Calculated properties

BaSr₂S₃ (Immm) by HSEsol → K0 52 GPa
LaFeCoP2 (I-4m2) by HSE → K0 142 GPa
TiSiO₄ (C222₁) by GGA-PBEsol → K0 110 GPa
HfTiAg (P4/nmm) by GGA-PBEsol → K0 126 GPa
TaInO2 (R-3m) by MACE-MPA-0 (machine-learned potential) → K0 140 GPa
CaIr3B (Pm-3m) by SevenNet-l3i5 (machine-learned potential) → K0 179 GPa
In3As2Sb (Pmn21) by PET-MAD-S 1.6 (machine-learned potential) → K0 50 GPa
CdAlSbSe (R3m) by optB88-vdW → K0 47 GPa